Calculated properties

Calculations on initially bare Ru(10-10), after adsorbing 1.1 F per nm² (0.92 nm² cell) with r2SCAN+rVV10 (remark: r2SCAN+rVV10's magnetism here may be an artefact) yield an avg. Bader partial charge, added F on 2 Ru of -0.66 e and a mean bonded F-Ru interatomic distance, added F attached to 2 Ru of 2.112 angstrom.

Calculations on low quartz SiO2(0001) with 9.7 F per square nanometre plus 4.2 adsorbed HF per square nanometre (in-plane supercell area: 1.44 nm2) with r2SCAN+rVV10 (remark: a rebuilt layer, which a real surface needn't reach) yield an avg. Bader partial charge, added F on 1 Si of -0.86 e and a mean bonded F-Si interatomic distance, added F attached to 1 Si of 1.570 angstrom.

Calculations on Ta(110) + 9.8 O/nm² (adsorbed on the bare surface) (in-plane supercell area: 0.92 nm2) with r2SCAN+rVV10 yield an avg. Bader partial charge, added O on 3 Ta of -1.24 e and a mean bonded O-Ta interatomic distance, added O attached to 3 Ta of 2.051 angstrom.

With r2SCAN+rVV10, we obtain for initially bare Ir(100), after adsorbing 13.6 I per nm² (1.18 nm² cell) (remark: a rebuilt layer, which a real surface needn't reach) an avg. Bader partial charge, added I on 1 Ir of -0.23 e and a mean bonded I-Ir interatomic distance, added I attached to 1 Ir of 2.638 angstrom.